DFT results

At the r²SCAN level, the (31-42) boundary between twin-related grains of WC in the WC crystal structure shows a radius of the largest interstitial hole, to the nearest nucleus of 1.97 Å.

At the ωB97M-V without VV10//ωB97X-D3(BJ) level, gaseous Sn(NMe2) (name: (dimethylamido)tin) (remark: not checked against measurements) shows a mean static electronic polarizability of 13.1 Å³.